Simulation summary

Q: What does r2SCAN give for A15 Nb3Bi?
A: The magnetization M is 0.00 μB/atom.

Task: estimate the r2SCAN result for SnNb2O6 (space group C2/c).
Answer: magnetization M 0.00 μB/atom

Q: What does r2SCAN give for Nb3 Sc2 Si3 (space group #38)?
A: The magnetization M is 0.00 μB/atom.

Task: estimate the HSEsol result for Mo1 O4 Sn1 (space group #109).
Answer: magnetization M 0.33 μB/atom